Calculated properties

Calculations on the point defect B(Si) (site 2 of 2) in ZrNb₂Si₂C₅ (P3m1, No. 156) (1/8 substitution) with OFR2 (remark: doubtful: it includes the strain energy of another functional's geometry) yield a substitution energy E_sub of 2.3 eV. Calculations on TaNb14Sb (P4/mmm) with HSEsol yield an electronic DOS in a window of about ±0.4 eV centered on the Fermi energy of 0.900 states/eV per atom. Calculations on Bi substituting for Ti in TiS (P63/mmc) (1 in 18) with r2SCAN+SOC yield a substitution energy E_sub of 6.1 eV. With PET-OMat-S (machine-learned potential), we obtain for the (110) surface of TaNbMoMn (P4mm) (11.0 Å film) a specific surface energy of 2.5 J/m2. With SevenNet-l3i5 (machine-learned potential), we obtain for Rh₂NiAl₄ (R-3m, No. 166) a C44 of 30.17 GPa, a Poisson's ratio from the Hill-averaged bulk and shear moduli of 0.382, a polycrystalline longitudinal sound velocity of 5.758 km s⁻¹, a vt (polycrystal) of 2.515 km s⁻¹ and a Debye temperature derived from elastic moduli of 346.7 K. Calculations on a (001)-oriented V₂WSi₆ surface (C222, No. 21) (12.7-Å-thick slab) with r2SCAN+rVV10 (remark: doubtful: it includes the strain energy of another functional's geometry) yield a specific surface energy of 2.4 J/m2. Calculations on ordered Zr₀.₅Ti₀.₅Pd₃ (P6₃/mmc, No. 194) with PBEsol yield a C33 of 350.8 GPa, a C44 of 77.77 GPa, a maximum phonon frequency at Γ (simulation cell) of 224.8 cm^-1, an enthalpy of mixing ΔH_mix from the P63/mmc end members TiPd₃ and ZrPd₃ of 9.696 meV/atom, a Poisson's ratio from the Hill-averaged bulk and shear moduli of 0.301 and a polycrystalline longitudinal sound velocity of 5.505 km s⁻¹. Calculations on a neutral As vacancy in Mg4Rh7As6 (Im-3m) (34-atom cell) with PBEsol yield an electronic DOS in a window of about ±0.4 eV centered on the Fermi energy of 0.359 states/eV per atom. With mBEEF, we obtain for a (10-11)-oriented La₂Pd₆Sn surface (P-3m1, No. 164) (15.4-Å-thick slab) an E_vac − EF of 2.9 eV. Calculations on the point defect V(Cl)[0] (5-fold site) in FrCuCl₃ (C2/c, No. 15) (30 atoms per supercell) with PBEsol yield a calculated largest eigenvalue gap in the neighborhood of the Fermi level of 2.805 eV and a calculated E_LUMO − E_HOMO of 0.032 eV. With r2SCAN, we obtain for the point defect V(Sc)[0] (site 2 of 2) in ordered ScSe₀.₅S₀.₅ (R3m, No. 160) (52-atom cell, chemical potentials of the pure elements) a defect formation energy of 1.9 eV. Calculations on the point defect V(Ta)[0] (site 2 of 3) in Ta₅Nb₆Pd (Immm, No. 71) (24-atom cell, chemical potentials of the pure elements) with SG4 (remark: doubtful: it includes the strain energy of another functional's geometry) yield a defect formation energy of 2.8 eV. With TM, we obtain for a (10-10)-oriented BaPdO₃ surface (P6₃mc, No. 186) (19.6-Å-thick slab) (remark: doubtful: it includes the strain energy of another functional's geometry) a specific surface energy of 0.6 J/m2. Calculations on a (100)-oriented Cd₂ZnSeTe₂ surface (I-4m2, No. 119) (4.4-Å-thick slab) with optB88-vdW yield an E_vac − E_VBM of 5.5 eV. Calculations on Cr5Al (P4/mmm) with MACE-MPA-0 (machine-learned potential) yield a volume of 12 Å³ per atom. Calculations on In₅SnSb₃Te (P1, No. 1) with BEEF-vdW (remark: doubtful: it includes the strain energy of another functional's geometry) yield an E_form of -0.1 eV atom⁻¹. Calculations on a (100)-oriented MoNi₅ surface (Cmmm, No. 65) (5.3-Å-thick slab) with SCAN+rVV10 yield an E_vac − EF of 4.8 eV. Calculations on a free-standing 2D crystal of MnPt₂Se₆ (C2/m, No. 12) (1-layer slab) with rVV10 yield an E_form of -0.2 eV atom⁻¹. With revTPSS, we obtain for CsRbAg₆Se₄ (Cm, No. 8) (remark: doubtful: it includes the strain energy of another functional's geometry) an E_form of -0.4 eV atom⁻¹. With DD-RSH-CAM, we obtain for BaSrZrMnO₆ (F-43m, No. 216) (remark: not the ground state) a maximum local spin moment of 3.200 μ_B. With r2SCAN+rVV10, we obtain for the point defect Fe(Zn) in chalcopyrite ZnSnAs₂ (I-42d, No. 122) (1/8 substitution) (remark: doubtful: it includes the strain energy of another functional's geometry) a substitution energy E_sub of 1.2 eV. Calculations on the point defect Oᵢ[0] in In₆Ga₂N₅As₃ (P3m1, No. 156) (48-atom cell, chemical potentials of the pure elements) with SevenNet-l3i5 (machine-learned potential) (remark: doubtful: the cells may differ in a second way, such as a distortion that only some of them made, so their differences needn't come from the stated change) yield a defect formation energy of -2.8 eV. With PBEsol, we obtain for a (100)-oriented ordered Ba₀.₈Ca₀.₂F₂ surface (I4/m, No. 87) (9.5-Å-thick slab) a specific surface energy of 0.9 J/m2. With r2SCAN, we obtain for Zn₂Ga (I4/mmm, No. 139) a lattice parameter along the a axis of 3.604 Å and a c-axis lattice parameter of 7.382 Å. With BEEF-vdW, we obtain for the point defect Ir(Mg) in cubic MgO₂ (1/8 substitution) a total magnetic moment per cell of 0.999 μ_B and a maximum local spin moment of 0.084 μ_B. Calculations on the point defect Be(Al) (next to 3 C) in Al₈C₃N₄ (R-3m, No. 166) (1/24 substitution) with r2SCAN yield a substitution energy E_sub of 1.1 eV. Calculations on NaSr3PbB3N6 (R-3m) with r2SCAN yield a bulk elastic modulus of 80 GPa. With PBEsol, we obtain for the point defect V(Sn)[0] in Nb₂CuSn (P4/mmm, No. 123) (32 atoms per supercell) an electronic DOS in a window of about ±0.4 eV centered on the Fermi energy of 0.601 states/eV per atom. With r2SCAN+rVV10, we obtain for Ag3Br3Cl2 (Cm) an electronic DOS in a window of about ±0.4 eV centered on the Fermi energy of 0.426 states/eV per atom. Calculations on Mo3InS3 (P63/m) with SCAN+rVV10 yield a calculated bandgap of 0.0 eV. Calculations on the point defect Zn(Al) (next to 6 Al, 4 Co and 4 Cu) in CoNi₂Cu₂Al₅ (P4mm, No. 99) (1/20 substitution) with r2SCAN (remark: doubtful) yield a substitution energy E_sub of 0.7 eV. Calculations on a neutral Co vacancy in a sheet of CoTeMoO6 (36-atom cell) with HISS (remark: not the ground state) yield a calculated E_LUMO − E_HOMO of 2.196 eV, a total magnetic moment per cell of 11 μ_B and a maximum local spin moment of 3.226 μ_B.